Calculated properties

When V5O12 in P21/c is calculated with r²SCAN+U, the theoretical Eg^dir is 0.74 eV.
We ran HSE06 on YAl2N3 in Cmc21 and found that its theoretical Eg^dir is 3.55 eV and its bandgap calculated with spin–orbit coupling (SOC) is 3.38 eV.
When KBaPS4 in Pnma is calculated with HSE06, the theoretical Eg^dir is 3.31 eV.
We ran HSE06 on Al3O3N in R-3m and found that its theoretical Eg^dir is 5.86 eV.